Compound, Space group, Functional, Result
K2TiReO6, Fm-3m, DFT (PBE), mass density 5.60 g cm⁻³; energy relative to competing phases 84 meV per atom; cohesive energy E_c 5.52 eV/atom; density of states at the Fermi energy 0.20 per eV per atom
Y2BiO4Cl, P4/mmm, HSE06+D3, ΔE_f -2.58 eV/atom
NiScO3, C2/m, r2SCAN+U, net magnetic moment μ 0.00 Bohr magnetons per atom
AgMgO2, I4/mcm, a study of an altermagnet's splitting in HSE06 (with r2SCAN's k-mesh correction), HSE06-calculated average altermagnetic (AM) splitting of opposite-spin bands 0.007 eV